Computed values

Compound, Symmetry, Method, Density of states within about 0.2 eV of the Fermi level [states/eV per atom]
Hf₂TaTiSi₄, "Pm, No. 6", r2SCAN+SOC, 0.391